| compound | symmetry | case | method | remark | surface energy σ [J m-2] |
|---|---|---|---|---|---|
| ScRhPtZn | F-43m | (110) surface, 6.6 Å film | DFT-LDA | doubtful: it includes the strain energy of another functional's geometry | 2.02 |
| CaIrIn2 | Cmcm | (010) surface, 10.4 Å film | PET-MAD-S 1.6 (machine-learned potential) | - | 0.81 |
| Pd4Ag3Ga | I4/mmm | (100) surface, 8.3 Å film | MACE-MPA-0 (machine-learned potential) | - | 1.02 |
| CsRbTe3 | Cmc2_1, #36 | (110) slab, slab thickness = 20.5 Å | AM05 | doubtful: it includes the strain energy of another functional's geometry | 0.14 |